Simulation summary

pair of neutral As and Ru atoms in vacuum, lowest state identified, atoms colliding head-on, vs. initial relative kinetic energy by scalar-relativistic ωB97M-V (remark: not checked against measurements) => internuclear separation at closest approach for E = 1 eV 1.748 angstrom, internuclear separation at closest approach for E = 3 eV 1.676 angstrom, internuclear separation at closest approach for E = 10 eV 1.533 angstrom, internuclear separation at closest approach for E = 30 eV 1.346 angstrom, internuclear separation at closest approach for E = 100 eV 1.105 angstrom, internuclear separation at closest approach for E = 300 eV 0.866 angstrom
the gas-phase reaction Lu(OtBu)3 → Lu(OH)(OtBu)2 + Me2C=CH2 by transition-state theory on ωB97M-V//PBE0-D3(BJ) (remark: not checked against measurements) => log10(k∞/s⁻¹) at 200 °C -17.5, log10(k∞/s⁻¹) at 300 °C -12.1, log10(k∞/s⁻¹) at 400 °C -8.4
aqueous-phase [NiCl2(H2O)4], octahedral coordination, spin triplet by ωB97M-V/SMD//B3LYP-D4 with no outer waters => IAO partial charge of Ni 1.31 e, mean partial charge per chlorine ligand in the intrinsic atomic orbital basis -0.80 e, average intrinsic atomic orbital (IAO) charge per coordinated water molecule 0.07 e, q_IAO(most positive H) 0.430 e, net spin population (α − β) on Ni 1.75
adsorbed Ag cluster of size n = 5 on Cu(111), lowest-energy flat-lying configuration by r2SCAN+rVV10 => shortest Ag-Ag distance in the cluster 2.78 angstrom, shortest distance to a surface Cu atom 2.51 angstrom, Bader net charge on the supported cluster (positive = electron-deficient) -0.11 e, net Hirshfeld spin moment of the cluster 0.0 μ_B, adhesion energy of the cluster to the support, without cluster relaxation energy (positive = attractive) 7.79 eV
Co(0001) with adsorbed SiHCl3 and no other surface species or termination layer, coverage 1.19 per nm², reacted: split into SiCl2 (on Co), H (on Co) and Cl (on Co), 1 Si-H and 1 Si-Cl bonds opened by r2SCAN+rVV10 (remark: this method missed its lab check; other products may be lower) => reactive adsorption energy from the gas (negative if exothermic) -2.53 eV
an isolated pair of neutral Cd atoms, lowest electronic state found, spin-unrestricted by scalar-relativistic MP2 (remark: unlike r2SCAN's) => net number of unpaired electrons at 1.5 Å 0.00
fifth intermediate in the aqueous cleavage of the Si-N bond of Si(NH2)2F-NHSiH3 (a cluster model of silicon nitride) by water (helped by H2SO4), 3 further explicit waters, etchant at 1 mol/L, its parts already together, associative path; at this point: adduct by ωB97M-V/SMD//B3LYP-D4 => Wiberg bond order between the central Si and the leaving N 0.48, IAO partial charge of the central Si 1.80 e, IAO-derived partial atomic charge on the N being displaced -0.94 e
short-circuited Co(0001)/wurtzite GaN(0001)/Co(0001) capacitor, 8 cation planes thick, hcp Co strained to fit the film, abrupt single-domain model by PBEsol on r2SCAN+rVV10 geometries (remark: the same calculation in HSE06 missed its lab check; an electrode reconstructed; in GaN, electron barriers came out too high and hole barriers too low) => Schottky barrier for electrons ΦBn (P away from the contact) 0.56 eV, electron Schottky barrier height with polarization pointing toward the interface 1.01 eV, p-type Schottky barrier with polarisation pointing away from the interface 1.33 eV, hole barrier height for polarization directed toward the interface 0.89 eV
gas-phase dissociative attachment (e + HfCl(NH2)2 → NH2 + HfCl(NH2)⁻) by CCSD(T)//ωB97X-D3(BJ) (remark: not checked against measurements) => 0 K thermochemical threshold energy 3.63 eV
Cl substituting for Ni at the (111) twin boundary in MnP-type NiSi, one solute atom per 1.14 nm² by DFT (PBEsol) (remark: not checked against measurements; the cut leaves faces that lie above the crystal's plain ones) => solute-induced change in the work of separation per solute atom in the Rice-Wang model, lowest-energy site on either fracture surface (negative = embrittling) -5.00 eV
(32-53) twin boundary of WC (WC structure) by DFT (PBEsol) (remark: not checked against measurements) => W_sep 5.19 J/m2
SiHCH3* on Si-terminated NiSi2(111) by optB88-vdW//rev-vdW-DF2 (remark: the same calculation in rev-vdW-DF2 missed its lab check) => formation energy relative to CH4(g), SiH4(g) and H2(g) -0.08 eV
gas-phase ion-pair formation e⁻ + Cu(NMe2) → Cu⁺ + NMe2⁻ + e⁻ by ωB97M-V//ωB97X-D3(BJ) (remark: not checked against measurements) => 0 K thermochemical threshold energy 9.09 eV
dissociation of adsorbed C2H6 into 2 adsorbed CH3 on Rh(111) by RPBE//rev-vdW-DF2 (remark: the reactant is unbound in this method, so this means little) => reaction barrier measured from the adsorbed reactant 2.35 eV
aqueous-phase deprotonation step [WOF4(H2O)] → [WOF4(OH)]⁻ + H⁺ by r2SCAN-D4/SMD//B3LYP-D4 with 12 explicit outer waters (remark: the same calculation in ωB97M-V/SMD missed its lab check; the method's mean absolute error on like measurements is 2.6 log units) => dissociation constant (pKa, 25 °C) -4.0
O at an interstitial site in amorphous In-Zn oxide (In:Zn = 1:3 at. ratio), at a site where it rests at charge 0 as a peroxide ion, with O bonded to Zn at 2.06 Å, Zn at 2.06 Å, In at 2.40 Å, and O bonded to Zn at 1.96 Å, Zn at 2.16 Å, Zn at 2.24 Å by DD-PBE0 (remark: a learned potential made the glass; not checked against measurements, and a related check on crystals missed; a single hole may be bound too weakly; one site in one model; a lower form of another sort isn't counted) => (0/−) charge transition level below the CBM -0.03 eV, (0/−) charge transition level above the VBM 2.87 eV